DFT results

At the r²SCAN+rVV10 level, the Zr$_{9}$S$_{2}$(101) (I4$_{1}$/amd)/CaMg$_{2}$Sb$_{2}$(0001) (P-3m1) interface (remark: this method failed a lab check: work of separation) shows an interface separation energy of 1.80 J m-2. According to r²SCAN+rVV10, the PtSe$_{2}$(0001) (P-3m1)/LaPt$_{2}$(111) (Fd-3m) interface has a shortest nearest-neighbour distance across the interface of 2.32 angstrom and a work function of PtSe$_{2}$ minus that of LaPt$_{2}$ of 1.04 eV.